Calculated properties

r²SCAN predicts that Cu2ZnSnS3Se in #9 (+1% equibiaxial strain in (001)) has a longest Se–X distance (X = first-shell neighbor) of 2.564 Å and a lattice strain Δd/d0 of the (001) planes of -0.974 %.
r2SCAN+rVV10 predicts that Pb2Sn6Se7S in #8 (+2% equibiaxial strain in (010)) has a longest Se–X distance (X = first-shell neighbor) of 3.266 Å and a lattice strain Δd/d0 of the (010) planes of -1.013 %.
r2SCAN+D3(BJ) predicts that TiSn2S2Te2Se2 in #12 (-1% equibiaxial strain in (100)) has a longest Se–X distance (X = first-shell neighbor) of 2.712 Å and a lattice strain Δd/d0 of the (100) planes of 1.102 %.
r2SCAN+D3(BJ) predicts that Cu4HfZrSe6 (copper hafnium zirconium selenide) in #6 (-0.8% [010] uniaxial strain) has a longest Se–X distance (X = first-shell neighbor) of 2.781 Å and an average Poisson strain of 0.216 %.